Calculated properties

GW (G0W0 from r2SCAN) gives C7H7NO3S (P-1) (at 4 gigapascals) a computed minimum vertical band gap of 3.934 eV.
LDA gives S (P21/c) (at 8 GPa) a computed minimum vertical band gap of 1.780 eV.